| formula | case | theory | remark | wavenumber of the stiffest harmonic H mode [cm-1] | Bader net charge on hydrogen [e] |
|---|---|---|---|---|---|
| substitutional hydrogen on an oxygen site (H_O) in amorphous InGaZnO<sub>4</sub> | charge +1, with H bonded to Zn at 1.63 Å, In at 2.09 Å, In at 2.44 Å, and 2.63 Å from the nearest O | r²SCAN | a learned potential made the glass; this method's wavenumbers just missed their lab check | 1579 | -0.48 |